Calculated properties

KPrO2 (11-20) surface [#166], 3.6 Å thick layer | DFT-PBEsol | surface energy σ 0.70 J/m^2
ordered InP0.2As0.4Sb0.4 (100) surface [#119], 6.6 Å thick layer | DFT-HSE06 | theoretical band gap 0.67 eV
Ni6Cu3Sn2Sb (10-10) surface [#164], 10.8 Å thick layer | DFT-HSE06 | E_vac − EF 4.62 eV
ScGe [#15], aluminum atom occupying a germanium lattice site (Al_Ge), sublattice concentration 1/14 | DFT-r2SCAN | a-axis lattice constant 4.029 Å | unit-cell parameter b 10.10 Å | unit-cell edge length c 3.770 Å | average bond length at the dopant site (9 nearest neighbors) 2.814 Å | ΔV_atom/V_atom 0.662 %
TiSnTaS6 [#8], two-dimensional (2D) nanosheet, thickness 1 layer | r2SCAN+D3(BJ) | theoretical band gap 0.00 eV
ordered Hf0.5Zr0.5SSe, arsenic atom occupying a sulfur lattice site (As_S) (next to 2 Hf and 1 Zr) in a sheet, sublattice concentration 1/12 | DFT-r2SCAN | a-axis lattice constant 3.726 Å | unit-cell parameter b 12.88 Å | vertical distance between the top and bottom atoms 3.255 Å | average bond length at the dopant site (3 nearest neighbors) 2.633 Å | per-atom area change ΔA/A0 -0.507 %
Fe3In [#194] | DFT-PBEsol | near-Fermi-level density of states (DOS, window half-width ≈ 0.4 eV) 0.721 states/eV per atom | spin polarization near EF -17.71 % | maximum local spin moment 2.244 μ_B
Hf2Zr2NbN5 (110) surface [#107], 6.7 Å thick layer | HSE03 | theoretical band gap 0.00 eV
CaMg2MnSe4 [#69], neutral calcium vacancy defect (Vac_Ca), periodic cell with 32 atoms | DFT-HSE06 | theoretical largest eigenvalue gap in the neighborhood of the Fermi level 0.817 eV | theoretical energy of the lowest unoccupied state relative to the highest occupied state 0.809 eV | net spin magnetic moment per cell 0.000 μ_B | maximum local spin moment 4.468 μ_B
TlGeF2Br [#2], neutral bromine vacancy defect (Vac_Br), 30-atom supercell, elemental reference states | rVV10 (remark: doubtful: this method may have relaxed the cell to another structure than the given one) | formation energy E_f 3.15 eV
ordered Ga0.25Al0.75As0.625Sb0.375 [#8], neutral arsenic vacancy defect (Vac_As) (site 3 of 5), 48-atom supercell, elemental reference states | DFT-PBEsol (remark: doubtful: it relaxed to a cell whose proportions differ from the given one's by over 8%) | formation energy E_f 3.34 eV
Y5Ag2In [#140], mercury atom occupying an indium lattice site (Hg_In), sublattice concentration 1/4 | r2SCAN+SOC | substitution energy E_sub 0.14 eV
YFeF6 [#225] | DFT-PBEsol | net spin moment 0.62 μB per atom
Ag5In [#160], magnesium atom occupying an indium lattice site (Mg_In), sublattice concentration 1/4 | DFT-PBEsol (remark: doubtful) | substitution energy E_sub -0.69 eV
Ir3CuZn4 [#139] | DFT-PBEsol | mean atomic volume 13.2 Å³ per atom
Y5Sc3As4P4 [#12] | DFT-r2SCAN | mean atomic volume 22.3 Å³ per atom